[HSE06] diamond-cubic Ge in Fd-3m, Mn on Ge's site, at the measured lattice, charge -1, spin 2, about Cs symmetry, nucleus: Mn with 4 Ge at 2.46 to 2.50 Å, part of the defect and with the most spin (remark: transition-metal guests' couplings missed their lab check; the orbital term is left out, and may be large): principal value of A(⁵⁵Mn) with the smallest absolute value = -40.7 MHz, intermediate-magnitude principal value of the ⁵⁵Mn hyperfine tensor = -44.3 MHz, strongest principal component of the manganese-55 hyperfine interaction = -68.5 MHz, ⁵⁵Mn A_iso (core-polarisation contribution) = -265 MHz